First-principles data

a Zn vacancy near the interface of amorphous HfO2 on amorphous InGaZn4O7, 2.2 Å into the amorphous InGaZn4O7 from interface 1 by TASK (remark: one site in one model; one charge is only metastable; the glass itself may hold the carrier; the defect moves or rebonds away from this site; includes a wider rearrangement of the stack; a lower state of another sort isn't counted; the same calculation in HSE06 missed its lab check) -> thermodynamic transition level ε(+2/+1) relative to the valence band maximum of amorphous InGaZn4O7 -0.07 eV
interstitial O near the a-Al2O3/a-InGaZn4O7 interface, distance to interface 1 = 5.7 Å, in a-InGaZn4O7, local coordination 1 Ga + 2 Zn at q = +1, 3 Ga at q = -2 by TASK (remark: one site in one model; the glass itself may hold the carrier; includes a wider rearrangement of the stack; the defect moves or rebonds away from this site; not converged with the cell's size; its depth differs with its charge; the same calculation in HSE06 missed its lab check) -> thermodynamic transition level ε(0/-2) relative to the valence band maximum of amorphous InGaZn4O7 0.62 eV